Task: estimate the PBE0-D3(BJ)//ωB97X-D3(BJ) result for gaseous Cr(C2H4)(CO)5 (name: pentacarbonyl(ethylene)chromium) (remark: not checked against measurements; the double hybrid and the other functionals disagree).
Answer: vertical ionization energy 7.89 eV and adiabatic ionization energy 7.64 eV

Q: What does r²SCAN give for an O atom (bonded to 2 Ga and 2 Zn; 2.60 Å from the defect) at an O vacancy holding one H (charge -1; as H on metal; the missing O was bonded to 2 Ga and 1 Zn; nearest metals Zn at 1.8 Å, Ga at 1.9 Å, Ga at 2.1 Å, Zn at 2.7 Å and Ga at 3.4 Å) in amorphous Ga-Zn-O with Ga:Zn = 1:2 (remark: not checked against measurements; a learned potential made the glass; metals trap two of the electrons, and in HSE06 such forms are almost never as stable as charge +1; without the cell's charged background, about 0.2 eV higher per unit of positive charge; with the core hole its sign may differ)?
A: The initial-state O 1s binding-energy shift (relative to its element's mean in the defect-free film) is -0.15 eV and the initial-state O 1s binding-energy shift (relative to the same atom without the defect) is -0.06 eV.

Q: What does binary-encounter-Bethe (BEB) theory on G0W0 levels//ωB97X-D3(BJ) give for gaseous ZrHF2 (name: difluorohydridozirconium) (remark: not checked against measurements)?
A: The total electron-impact ionization cross section at 8 eV is 0.00360 Å², the total electron-impact ionization cross section at 10 eV is 0.247 Å², the total electron-impact ionization cross section at 12 eV is 0.602 Å², the total electron-impact ionization cross section at 15 eV is 1.27 Å², the total electron-impact ionization cross section at 20 eV is 2.82 Å² and the total electron-impact ionization cross section at 30 eV is 4.89 Å².

Q: What does LAK on r2SCAN geometries give for a Ga atom (neighbours O at 1.83, 1.84 and 1.86 Å; H at 1.54 Å; nearest metal In at 2.94 Å; 1.54 Å from the defect) at an O vacancy with one H 3.4 Å away (charge -1; as H on metal; the missing O was bonded to 2 In, 1 Ga and 1 Zn; the metals nearest to the vacant site are In at 1.9 Å, In at 1.9 Å, In at 2.5 Å, Zn at 2.5 Å and Ga at 3.3 Å) in In-Ga-Zn oxide (amorphous, 3:1:1 metal atomic ratio) (remark: such values missed their lab check; a learned potential made the glass; metals trap two of the electrons, and in HSE06 such forms are almost never as stable as charge +1; the sign means little, as η is near 1)?
A: The quadrupole coupling C_Q of ⁷¹Ga is 18.7 MHz and the field-gradient asymmetry η is 0.92.

Q: What does r2SCAN on HSE06 geometries give for the Ge_Al-Ti_Al complex in wurtzite AlN (charge +1, spin 1/2, about Cs symmetry, nucleus: N with 3 Al at 1.85 to 1.89 Å and 1 Ti at 2.03 Å, 2.03 Å from the atom with the most spin)?
A: The quadrupole coupling eQVzz/h of ¹⁴N is 0.43 MHz and the net spin on the atom (in its Voronoi cell) is 0.034 electrons.

Task: estimate the HSE06 on r2SCAN geometries result for an O atom (bonded to 3 Ga; 2.92 Å from the defect) at an O vacancy (charge +2; the missing O was bonded to 3 Ga; nearest metals Ga at 1.9 Å, Ga at 2.2 Å, Ga at 2.9 Å, Ga at 3.0 Å and Ga at 3.2 Å) in amorphous Ga2O3 (remark: such values missed their lab check; a learned potential made the glass; includes a lasting rearrangement of the glass).
Answer: quadrupole coupling C_Q of ¹⁷O 5.88 MHz

Task: estimate the harmonic transition-state theory on RPBE//rev-vdW-DF2 result for the reaction Co(Me-amd)2* → Co(Me-amd)* + Me-amd* on Si-terminated CoSi2(111) precovered with 5.4 CH3 per nm² (1.49 nm² cell, Me-amd: N,N'-dimethylacetamidinate) (remark: the barrier may be far too high, as the path may not begin at the reactant's lowest pose; the surface itself rearranges; the barrier may be far too high, as the top wasn't joined to the reactant; no saddle, as the path falls straight to the products; may be too fast, as any rise to the separated fragments isn't counted).
Answer: log10 of the reaction probability per collision from the gas (300 °C, if the layer doesn't block it) -22.4

Q: What does PW6B95-D3(BJ)//ωB97X-D3(BJ) give for the gas-phase protolysis MoO(NH2)2Cl2 + NH3 → MoO(NH2)3Cl + HCl (remark: the same calculation in ωB97M-V missed its lab check on activation energies; a lower saddle may exist)?
A: The transition-state enthalpy at 298 K (relative to the separated reactants, singlet path, step 1 of 2) is 43.9 kJ/mol.

Task: estimate the r2SCAN-D4/SMD//B3LYP-D4 result for the aqueous oxidation of the Si-H bond of Si(SiH3)2(OH)-H (a cluster model of silicon) by H2O2 with F⁻ (3 further explicit waters, etchant at 1 mol/L, its parts already together, multistep oxidation) (remark: this method missed its lab check; in ωB97M-V/SMD it lies below a neighboring minimum, so is no barrier from that side).
Answer: Gibbs energy of the first transition state relative to the separated reactants (Si-O forms and H transfer, 25 °C) 40.0 kJ/mol

Task: estimate the HSE06-D3(BJ)//r2SCAN+rVV10 result for the ligand transfer F* + Al(CH3)3 → CH3* + AlF(CH3)2, which hands CH3 to a top Hf atom (originally bonded to 6 F; already with 1 CH3 in place of as many F) on (100) surface of HfF4 (A = 1.52 nm² per surface cell) (remark: not checked against measurements).
Answer: adsorption energy before reaction (negative if bound) -1.10 eV, reaction energy (from the separated reactants to the adsorbed products, before desorption) -1.25 eV and reaction energy (from the separated reactants to the separated products, in the surface's lowest form found) 0.44 eV

Q: What does r²SCAN give for an O atom (bonded to 1 In and 2 Ga at 1.86 to 2.23 Å) in amorphous In-Ga-Zn oxide (In:Ga:Zn = 3:2:1) (defect-free, quenched sample 4) (remark: such values missed their lab check; a learned potential made the glass; the sign means little, as η is near 1)?
A: The quadrupole coupling C_Q of ¹⁷O is -4.05 MHz and the field-gradient asymmetry η is 0.95.

Q: What does PBEsol on HSE06 geometries give for the Mg_Hf-W_Hf complex in ordered Hf0.5Zr0.5O2 (Pc) (polar orthorhombic phase, Hf and Zr in alternate (001) planes, charge -2, spin 1, about C1 symmetry, nucleus: Zr with 7 O at 2.03 to 2.26 Å, 3.4 Å from the atom with the most spin) (remark: hardly checked against measurements for such a metal; the isotropic part lacks core polarization)?
A: The axial ⁹¹Zr hyperfine coupling b (A∥ = a + 2b) is 0.33 MHz.